Simulation summary

Calculations on K2B3C13 (space group P6/mmm) (compare: mixture) with LDA against the same mixture relaxed again yield a formation energy with respect to competing phases (LDA) of 52 meV atom⁻¹.
With LDA against the same mixture relaxed again, we obtain for AuBa$_2$Cu$_5$La$_2$ (space group P-3m1) (compare: mixture) a formation energy with respect to competing phases (LDA) of 28 meV atom⁻¹.
With LDA against the same mixture relaxed again, we obtain for TcTe7S4O27F (space group P1) (compare: mixture) a formation energy with respect to competing phases (LDA) of 77 meV atom⁻¹.
Calculations on GeKO$_2$Te$_2$Ti$_4$ (space group P4/mmm) (compare: mixture) with LDA against the same mixture relaxed again yield a formation energy with respect to competing phases (LDA) of 42 meV atom⁻¹.
Calculations on La$_2$MgSi$_2$ (space group P4/mbm) (compare: mixture) with LDA against the same mixture relaxed again yield a formation energy with respect to competing phases (LDA) of -45 meV atom⁻¹.
Calculations on BiFMg$_{16}$O$_{31}$Si$_7$ (space group R3m) (compare: mixture) with LDA against the same mixture relaxed again yield a formation energy with respect to competing phases (LDA) of 55 meV atom⁻¹.
Calculations on Al$_2$BiIrPd$_2$ (space group P4/nmm) (compare: mixture) with LDA against the same mixture relaxed again yield a formation energy with respect to competing phases (LDA) of 49 meV atom⁻¹.
Calculations on Fe$_7$Ge$_8$Ni$_8$ (space group F-43m) (compare: mixture) with LDA against the same mixture relaxed again yield a formation energy with respect to competing phases (LDA) of 264 meV atom⁻¹.
Calculations on BiO$_{12}$Ta$_3$Zn$_2$ (space group P-42$_1$m) (compare: mixture) with LDA against the same mixture relaxed again yield a formation energy with respect to competing phases (LDA) of 46 meV atom⁻¹.
Calculations on ordered KHf$_{0.75}$Ti$_{2.25}$N$_4$ (space group Pm) (compare: mixture) with LDA against the same mixture relaxed again yield a formation energy with respect to competing phases (LDA) of 26 meV atom⁻¹.
Calculations on Fe2TiAl (space group Fm-3m) (compare: mixture) with LDA against the same mixture relaxed again yield a formation energy with respect to competing phases (LDA) of -173 meV atom⁻¹.
Calculations on NbZnAl2 (space group P4/mmm) (compare: mixture) with LDA against the same mixture relaxed again yield a formation energy with respect to competing phases (LDA) of 65 meV atom⁻¹.
With LDA against the same mixture relaxed again, we obtain for Hf2AlN MAX phase (space group P63/mmc) (compare: mixture) a formation energy with respect to competing phases (LDA) of 4 meV atom⁻¹.
With LDA against the same mixture relaxed again, we obtain for Sr15LaAcHf15O48 (space group P1) (compare: mixture) a formation energy with respect to competing phases (LDA) of 17 meV atom⁻¹.
With LDA against the same mixture relaxed again, we obtain for N$_{19}$Ta$_{20}$ (space group R-3m) (compare: mixture) a formation energy with respect to competing phases (LDA) of 23 meV atom⁻¹.
With LDA against the same mixture relaxed again, we obtain for Mo$_6$N$_2$NiZn$_3$ (space group P2$_1$) (compare: mixture) a formation energy with respect to competing phases (LDA) of -3 meV atom⁻¹.
With LDA against the same mixture relaxed again, we obtain for Hg$_3$Rh$_8$Sc$_6$ (space group P4/mmm) (compare: mixture) a formation energy with respect to competing phases (LDA) of 47 meV atom⁻¹.
With LDA against the same mixture relaxed again, we obtain for Al$_3$C$_3$Cr (space group P6$_3$/mmc) (compare: mixture) a formation energy with respect to competing phases (LDA) of 90 meV atom⁻¹.
Calculations on InLu$_2$Si$_2$ (space group P4/mbm) (compare: mixture) with LDA against the same mixture yield a formation energy with respect to competing phases (LDA) of 23 meV atom⁻¹.